DFT results

Compound	System	Functional	Remark	Cl 2p3/2 core-level binding energy (CLBE, from the surface's pre-adsorption vacuum level, aligned to one measured peak) [eV]
hydroxylated m-HfO2(-111) with terminal and bridging OH coverages of 2.3 and 2.3 nm⁻²	Cl atom (in Cl2OV; bonded to V) of the adsorbed product of the step O-H* + VOCl3 → O-VOCl2* + HCl, coverage 0.76 per nm²	HSE06 ΔSCF on r2SCAN+rVV10 geometries	its lab check passed, but had no case like this; the product may have lower forms	203.56
(101) surface of α-cristobalite SiO2 with a single-silanol density of 4.9 nm⁻²	Cl atom (bonded to In; accepting 2 H bonds from O) of intact adsorbed InMe2Cl, coverage 0.61 per nm²	PBEsol ΔSCF on r2SCAN+rVV10 geometries	its lab check passed, but had no case like this	204.10